Crystal; System; Method; Effective coordination number of Ge; Mean bond length of Ge [Å]; Effective coordination number of Hf; Mean bond length of Hf [Å]; Effective coordination number of Zr; Mean bond length of Zr [Å]
polar orthorhombic (Pca21) Hf0.5Zr0.5O2 with Ge on 6.25% of the cation sites; (001) film at 0% biaxial strain, one quasi-random Hf15Zr15Ge2O64 cell; r²SCAN+rVV10; 5.6; 1.922; 6.5; 2.120; 6.6; 2.138